First-principles data

[rev-vdW-DF2] surface reaction cyclo[CH(SiI)CHCHCHCH]* → cyclo[CH(Si)CHCHCHCH]* + I* over the Si-terminated (10-12) plane of NbSi2: iodine-silicon distance in the activated complex (bond being broken) = 3.04 angstrom, ν_imag of the transition state (magnitude, slab frozen) = 62 cm^-1, q_Bader(ads) at the TS = -0.29 e, change in forward activation energy on including zero-point energy = -0.01 eV
[optB88-vdW//rev-vdW-DF2] Ir(111) with adsorbed ZnF2 (remark: the same calculation in rev-vdW-DF2 missed its lab check on binding energies): Gibbs adsorption energy within the harmonic approximation at 200 °C and 10 Pa = -0.31 eV, Gibbs adsorption energy within the harmonic approximation at 300 °C and 10 Pa = -0.10 eV, Gibbs adsorption energy within the harmonic approximation at 400 °C and 10 Pa = 0.11 eV
[CCSD(T)//ωB97X-D3(BJ)] gas-phase reaction e + Ta(OH)3 → OH⁺ + Ta(OH)2 + 2e (remark: not checked against measurements; a ground state's spin is unsure): 0 K thermochemical threshold energy = 18.20 eV
[r2SCAN+rVV10] anatase TiO2 co-doped with 1 Sr on Ti and 2 F on O sites per 8 formula units, most stable of the configurations tested, unstressed P-42m structure (remark: not checked against measurements): CN_eff(Sr) = 6, maximum Sr displacement from the ideal position = 0.00 angstrom, maximum O displacement from the ideal position = 0.67 angstrom, maximum F displacement from the ideal position = 0.88 angstrom
[ωB97M-V//ωB97X-D3(BJ)] gas-phase dissociation SnH2(NCMe)⁻ (in loosely held pieces) → SnH(NCMe) + H⁻, NCMe: acetonitrile (remark: not checked against measurements): energy change on dissociation at 0 K = 2.98 eV
[r2SCAN+rVV10] Sn-doped polar orthorhombic (Pca2_1) ZrO2 with Sn on 6.25% of the cation sites and uncompensated vacancies on 3.12% of the O sites, at zero stress, single quasirandom Zr30Sn2O62 supercell without domain walls, tensor axes: 1 long axis, 3 along P (P = 0 in fluorite) (remark: not checked against measurements): piezoelectric tensor component d33 = -1.5 pm/V, piezoelectric tensor component d31 = -3.4 pm/V, piezoelectric tensor component d32 = -4.5 pm/V, piezoelectric tensor component d15 = -4.3 pm/V, piezoelectric tensor component d24 = 8.7 pm/V, film piezoelectric modulus d33,f under substrate clamping, along c = -3.96 pm/V
[PBE0-D3(BJ)/SMD//B3LYP-D4] GeH(GeH3)(OH)-H + CH3CO3H reaction (Ge–H oxidation in water, Ge cluster model), oxidation in a single elementary step, 1 molar etchant, 3 more waters included explicitly (remark: this method missed its lab check; B3LYP-D4 and ωB97M-V disagree, so the saddle may be misplaced; ωB97M-V's barriers for Ge and SiGe are far above those from measured etch rates): largest free energy barrier at 25 °C measured from the reactants or any preceding minimum = 93.1 kJ mol⁻¹, base-10 logarithm of the per-bond Eyring rate in s⁻¹ at 25 °C and an etchant concentration of 1 mol L⁻¹ = -3.5
[RPBE] a 4-atom Ti cluster on bare β-Mo2N(001), lowest form found, unreacted with the surface (remark: the same calculation in r2SCAN+rVV10 missed its lab check; rests on an intact structure that is metastable against reacting with the surface): E_b/n relative to isolated adatoms (positive = attractive) = 0.65 eV, energy cost of splitting off one atom as an isolated adatom = 1.21 eV, E_f/atom, referenced to the bulk metal = 0.32 eV, E_bind per atom, free-atom reference (positive = stable) = 4.50 eV, fragmentation energy, N → 2 + 2 atoms, both fragments adsorbed = 1.55 eV
[r2SCAN] GaN [P63mc], periodically ordered alloy containing 1 Al_Ga per 2 Ga lattice sites, wurtzite phase, neutral P3m1 GaAlN2 cell with complete (0001) layers of Al, sheared on the (10-10) plane in the [-12-10] direction, remaining stresses relaxed to zero: stored elastic energy under 1.4% shear deformation = 0.8 meV per atom, stored elastic energy under 3.5% shear deformation = 5.2 meV per atom, stored elastic energy under 7% shear deformation = 20.5 meV per atom, stored elastic energy under 10.5% shear deformation = 45.3 meV per atom, stored elastic energy under 14% shear deformation = 78.5 meV per atom, stored elastic energy under 17.5% shear deformation = 118.7 meV per atom
[PBEsol] tetragonal ZrO2:Lu,Ta (P42/nmc, 6.25% Lu and 6.25% Ta relative to all cations), relaxed lattice parameters and positions (zero stress), one Zr28Lu2Ta2O64 SQS, no configurational averaging (remark: the same calculation in r2SCAN+rVV10 missed its lab check): orientationally averaged static dielectric constant, clamped cell = 58.1, minimum principal static dielectric constant (clamped, constant strain) = 21.7, intermediate principal value of the clamped static dielectric tensor = 63.5, largest principal static relative permittivity ε^S = 89.1
[ωB97X-D3(BJ)] ligand-exchange intermediate for ZrF4(g) + BH3(g) → ZrHF3(g) + BH2F(g), singlet, with both the reactant and the product bonds: boron–fluorine distance for the bond that the reaction forms = 1.53 angstrom, MBO(B–F) for the bond formed during the reaction = 0.70
[harmonic transition-state theory on rev-vdW-DF2] the reaction RuO(dmpd)* → RuO* + dmpd* on Ru(10-11), dmpd: 2,4-dimethylpentadienyl (remark: this method missed its lab check on barriers): base-10 logarithm of the forward reaction rate constant in s⁻¹ at 200 °C = 8.6, base-10 logarithm of the forward reaction rate constant in s⁻¹ at 300 °C = 9.3, base-10 logarithm of the forward reaction rate constant in s⁻¹ at 400 °C = 9.9, log10 of the reverse rate coefficient in s⁻¹ per surface site at 300 °C, for unit coverages of the reacting species = 6.2
[HSE06] monoclinic HfO2 [P21/c], substitutional Au on the Hf site, charge -2, spin 1/2, about C1 symmetry, nucleus: Hf with 7 O at 2.05 to 2.29 Å, 3.04 Å from the atom with the most spin (remark: hardly checked against measurements for such a metal; the isotropic part lacks core polarization): isotropic component of the ¹⁷⁷Hf hyperfine tensor = -5.31 MHz, ¹⁷⁷Hf dipolar HFC A_dip (A∥ = A_iso + 2A_dip) = -0.24 MHz
[r2SCAN] amorphous InGaZnO4 with a low mass density of 5.53 g cm⁻³, In atom (bonded to 5 O; 2.67 Å from the defect) at interstitial H (charge +1; as a hydroxyl; nearest metals Ga at 2.4 Å, Ga at 2.5 Å, In at 2.7 Å, Ga at 2.8 Å and In at 3.5 Å) (remark: not checked against measurements; a learned potential made the glass; without the cell's charged background, about 0.2 eV higher per unit of positive charge; with the core hole its sign may differ): initial-state In 1s core-level binding energy shift relative to the In average in the defect-free film = 0.26 eV, In 1s binding energy shift in the initial-state approximation, relative to the same atom without the defect = 0.39 eV
[r2SCAN+rVV10] bare, unpassivated NiSi(010) (space group No. 62, Pnma setting, b shortest), Cl atom (bonded to Mo, and to Ni of the surface) of intact adsorbed MoO2Cl2, surface concentration Γ = 0.89 nm⁻² (remark: the thin slab distorts; the surface is metastable, as it has a lower form): Cl-Mo bond distance = 2.37 angstrom, Cl(adsorbate)-Ni(surface) bond distance = 2.29 angstrom, height h above the top non-H atom of the adsorbate-free slab = 2.6 angstrom
[LAK on r2SCAN geometries] amorphous indium gallium oxide with an atomic In:Ga ratio of 3:1, In atom (bonded to 6 O; 3.81 Å from the defect) at an O vacancy (charge +2; the missing O was bonded to 3 In and 1 Ga; nearest metals In at 2.4 Å, In at 2.4 Å, In at 2.7 Å, Ga at 3.0 Å and Ga at 3.5 Å) (remark: such values missed their lab check, which had only other elements; a learned potential made the glass; includes a lasting rearrangement of the glass; the sign means little, as η is near 1): nuclear quadrupole interaction constant C_Q(¹¹⁵In) = 148 MHz
[optB88-vdW//r2SCAN+rVV10] bare W(110), reaction MoCl5 → MoCl4* + Cl* at a full inhibitor layer of hexanethiol (bound by HexSH → C6H13S* + ½ H2; 6.1 per nm²), 1.48 nm² cell (remark: not checked against measurements; the inhibitors move aside, over an unknown barrier; the top may be a constrained point on the way into the layer): apparent barrier (transition state vs. separated reactants) = 2.66 eV, inhibitor-induced shift in transition-state energy (inhibited minus uninhibited surface, each at its best site) = 8.65 eV
[rev-vdW-DF2] surface reaction Al(Me-amd)(C2H5)(ads) → Al(Me-amd)(ads) + C2H5(ads) on Al3Sc(111) (Al/Sc termination), Me-amd: N,N'-dimethylacetamidinate: aluminum-carbon distance in the activated complex (bond being broken) = 2.56 angstrom, ν_imag of the transition state (magnitude, slab frozen) = 123 cm^-1, q_Bader(ads) at the TS = -0.49 e, change in forward activation energy on including zero-point energy = -0.04 eV
[RPBE + defect scattering theory] NiSi2 [Fm-3m], off-center F on Si's site (remark: not checked against measurements; the real crystal may never be dilute in its defects): residual resistivity increase per at.% of defects, dilute limit = 28.7 μΩ cm per at.%
[r2SCAN] 4H-SiC, native C interstitial, 4H structure, charge state -2, at the carbon site coordinated by 4 silicon atoms at 1.89 Å (remark: such values missed their lab check; the frozen core may make Si's shifts 10 to 20% too large): Si 2p binding energy shift relative to defect-free bulk in the initial-state approximation (single atom 1.7 Å from the defect centre) = -1.92 eV, Si 2p binding energy shift relative to defect-free bulk in the initial-state approximation (single atom 1.9 Å from the defect centre) = -1.07 eV, Si 2p binding energy shift relative to defect-free bulk in the initial-state approximation (single atom 2.0 Å from the defect centre) = -1.00 eV, Si 2p binding energy shift relative to defect-free bulk in the initial-state approximation (single atom 2.2 Å from the defect centre) = -1.01 eV, Si 2p binding energy shift relative to defect-free bulk in the initial-state approximation (single atom 2.9 Å from the defect centre) = -1.12 eV, Si 2p binding energy shift relative to defect-free bulk in the initial-state approximation (single atom 3.2 Å from the defect centre) = -0.60 eV
[LAK on r2SCAN geometries] zinc-blende SiC (3C, F-43m) containing 4.5×10²⁰ Te atoms/cm³ in place of 0.926% of the C atoms, neutral dopants arranged periodically, fixed undoped r2SCAN cell, without spin-orbit interaction (remark: not checked against measurements): M_rms·V_cell for dopant scattering of electrons (q = 1.44 Å⁻¹, states 0.00 eV from E_c) = 300 eV Å³
[PBE0-D3(BJ)/SMD//B3LYP-D4] reaction CH3C(O)OOH + SiH2(OH)(SiH2SiH3) → CH3COOH + SiH2(OH)(OSiH2SiH3) in aqueous solution, un-ionized molecules at 1 M in pure water, without explicit solvation (remark: checked against only a few measurements): reaction free energy at 25 °C = -497.2 kJ mol⁻¹
[LAK on r2SCAN geometries] amorphous indium gallium zinc oxide with an atomic ratio of In:Ga:Zn = 2:1:1, In atom (bonded to 5 O at 2.05 to 2.26 Å), pristine structure from quench run 6 (remark: such values missed their lab check, which had only other elements; a learned potential made the glass): nuclear quadrupole interaction constant C_Q(¹¹⁵In) = -146 MHz
[LDA] zinc blende Al0.67Sc0.33N with Hf on 12.5% of the cation sites and compensating vacancies on 4.17% of the cation sites, stress-free, one quasi-random Al24Sc16Hf6N48 cell (remark: not checked against measurements): relative energy with respect to the wurtzite phase = 203.6 meV per formula unit
[r2SCAN + T-matrix and Boltzmann transport] rutile SnO2 [P42/mnm], substitutional N on the O site, uncharged, 1 unpaired spin per defect, 1×10^20 defects per cm³, mean over directions (remark: this method missed its lab check; leaves out scattering by the defect's spin or reorientation): lattice thermal conductivity at room temperature with defect scattering from the mass difference only = 47.1 W/mK, phonon thermal conductivity at room temperature with defect-induced force-constant changes but no mass difference = 45.6 W/mK
[r2SCAN-D4//ωB97X-D3(BJ)] gaseous Ru(tBu-dad), name: (1,4-di-tert-butyl-1,4-diazabutadiene)ruthenium (remark: not checked against measurements): anion vertical detachment energy = 0.54 eV
[r2SCAN+rVV10] Cu2O(100) with 5.6 bridging OH per nm² (a model of copper's native oxide), reaction Ru(PhEt)(Et-chd) → C16H21Ru* + H* (by C-H scission; Ru(PhEt)(Et-chd) = (1-ethyl-1,4-cyclohexadiene)(ethylbenzene)ruthenium), 1.43 nm² cell (remark: not checked against measurements): energy change of reaction from isolated reactants to adsorbed products = 0.00 eV
[scalar-relativistic PBE0] two-atom system of uncharged F and Pb in free space, lowest electronic state found, relative to the separated-atom limit (remark: not checked against measurements; lacks spin-orbit coupling, which matters here): interaction energy ΔE_int at 0.9 Å = 142.7 eV, interaction energy ΔE_int at 1 Å = 89.40 eV, interaction energy ΔE_int at 1.1 Å = 55.37 eV, interaction energy ΔE_int at 1.2 Å = 32.46 eV, interaction energy ΔE_int at 1.3 Å = 17.85 eV, interaction energy ΔE_int at 1.4 Å = 8.663 eV
[PBEsol on HSE06 geometries] alpha-quartz SiO2 [P3221], Ge on Si's site next to N on O's site, charge +1, spin 1, about C1 symmetry, nucleus: Si with 3 O at 1.58 Å and 1 N at 1.81 Å, 1.81 Å from the atom with the most spin (remark: the isotropic part lacks core polarization): isotropic hyperfine interaction with the ²⁹Si nucleus = 18.9 MHz, b(²⁹Si) (A∥ = a + 2b) = -0.49 MHz
[rev-vdW-DF2] substitutional Ir at the Mo site 5.0 Å below the Si-terminated (112) surface of tetragonal MoSi2: Ir height above the topmost atoms of the clean surface = -5.03 angstrom, Ir displacement from the ideal lattice site = 0.01 angstrom, d_min(Ir–Si) = 2.61 angstrom, d_min(Ir–Mo) = 3.15 angstrom, net Bader charge of Ir = -1.17 e, largest host-lattice atomic displacement u_max = 0.21 angstrom
[ωB97M-V//ωB97X-D3(BJ)] TaF5 + SiH3 → TaF4 + SiH3F (abstraction, gas phase) (remark: this method missed its lab check on transition metals' reaction enthalpies; strong spin-orbit coupling is left out): enthalpy of reaction at 298 K = -56.9 kJ mol⁻¹, free enthalpy of reaction Δ_rG at 100 °C and 1 bar = -61.5 kJ mol⁻¹, free enthalpy of reaction Δ_rG at 200 °C and 1 bar = -62.7 kJ mol⁻¹, free enthalpy of reaction Δ_rG at 300 °C and 1 bar = -63.8 kJ mol⁻¹, free enthalpy of reaction Δ_rG at 400 °C and 1 bar = -64.9 kJ mol⁻¹
[rev-vdW-DF2] bilayer of WSSe (Se-W-S from the bottom) on MoSSe (Se-Mo-S from the bottom) in AbA BaB stacking, stacking written from the bottom layer up, anion sites capitalized, lattice mismatch fully accommodated by strain (remark: not checked against measurements; sensitive to the choice of valence shells): interlayer separation measured between the facing planes of atoms = 3.100 angstrom